{"compound": "InMg5", "space_group": "P4/mmm", "method": "optB88-vdW", "density of states within about 0.2 eV of the Fermi level [states/eV per atom]": 0.430}
{"compound": "cubic double perovskite AlNbO6Sr2", "system": "ε_[111] = +4.5%, uniaxial", "method": "DFT-PBEsol", "remark": "without LO-TO splitting", "top optical phonon [cm⁻¹]": 809}
{"compound": "Al3BN3P", "space_group": "P3m1", "method": "PET-OMAD-S (machine-learned potential)", "volume [Å³ per atom]": 10.9}
{"compound": "anticotunnite Li2S", "system": "(100) in-plane biaxial strain of -1.5%, no out-of-plane cell relaxation", "method": "PET-OMat-S (machine-learned potential)", "energy relative to the unstrained cell [meV/atom]": 2.126, "mean in-plane stress, positive in tension [GPa]": -1.638}
{"compound": "Cl2HgO2Sr2", "space_group": "C2/m", "method": "evGW@r²SCAN", "theoretical smallest direct gap [eV]": 6.842}
{"compound": "Na2Se3Ti", "space_group": "Imm2", "method": "optB88-vdW", "mean electron mass [electron masses]": 2.18}
{"compound": "RhCd", "space_group": "P213", "method": "DFT-PBEsol", "theoretical band gap [eV]": 0.00}
{"compound": "AgAcPH", "space_group": "P4/nmm", "system": "+2.4% shear strain between [100] and [001]", "method": "DFT-r2SCAN", "remark": "without LO-TO splitting", "top optical phonon [cm⁻¹]": 921}